Computed values

formula; space group; case; method; energy of substitution [eV]
wurtzite GaP; No. 186; vanadium dopant on a Ga site, on 1 of 18 sublattice sites; PBEsol; 1.3
tetragonal Nb1 Pt9 Zr2; No. 123; Cu_Pt center (site 2 of 4), on 1 of 18 sublattice sites; HSE06; 1.8